Q: What does RPBE give for N in an interstitial position in tetragonal pentamolybdenum trisilicide (space group I4/mcm) (remark: not checked against measurements)?
A: The formation energy relative to that of N's most stable site (extreme Mo-rich limit, where a native defect costs no energy) is 0.35 eV, the formation energy relative to that of N's most stable site (extreme Si-rich limit, where a native defect costs no energy) is 0.35 eV and the formation energy relative to that of N's most stable site (chemical potentials midway between their two extremes) is 0.00 eV.